the gas-phase dissociative electron attachment e⁻ + Ru(EtCp)Me → RuMe + EtCp⁻ / B2GP-PLYP-D3(BJ)//ωB97X-D3(BJ) (remark: not checked against measurements) / thermochemical threshold energy at 0 K: 2.51 eV